DFT results

When Pb3Se2SnTe2 (I4/mmm) is calculated with LDA, the compression modulus is 54 GPa.

When ordered Mg0.5Cd0.5O (Pm) is calculated with MACE-MPA-0 (machine-learned potential), the compression modulus is 94 GPa.

When CdGeO4Zn (Pmma) is calculated with GGA-PBEsol, the compression modulus is 157 GPa.

When As2CdHfO8 (I-4m2) is calculated with GGA-PBEsol, the compression modulus is 160 GPa.

We ran GFN1-xTB (tight binding) on AlAs6Ga5 (P31m) and found that its compression modulus is 51 GPa.

We ran MACE-MPA-0 (machine-learned potential) on BaSrAl8 (C2/m) and found that its compression modulus is 55 GPa.

When ordered In0.75Ga0.25N (Pm) is calculated with PET-MAD-S 1.6 (machine-learned potential), the compression modulus is 149 GPa.

We ran GGA-PBEsol on cubic diamond (C) and found that its compression modulus is 452 GPa. Experimentally, it has a bulk modulus of 442 GPa (diamond, isothermal).

When BiGa2InSb2 (P3m1) is calculated with PET-OMAD-S (machine-learned potential), the compression modulus is 43 GPa.

We ran GGA-PBE on ordered RuGe0.5Si0.5 (P2_1) and found that its compression modulus is 187 GPa.

When MoTaW14 (I-42m) is calculated with GFN1-xTB (tight binding), the compression modulus is 275 GPa.

We ran MACE-MPA-0 (machine-learned potential) on ordered PtNiGe0.75Si1.25 (Pm) and found that its compression modulus is 152 GPa.

We ran SevenNet-l3i5 (machine-learned potential) on TiMo2Co2Si3 (Cmcm) and found that its compression modulus is 204 GPa.

When Zn2Cd3S3Se2 (Cm) is calculated with Stillinger-Weber (force field), the compression modulus is 65 GPa.

We ran SevenNet-0 (machine-learned potential) on ordered MgSn0.5Si0.5N2 (P2_1) and found that its compression modulus is 141 GPa.

We ran SevenNet-l3i5 (machine-learned potential) on Ge5Si9 (Imm2) and found that its compression modulus is 82 GPa.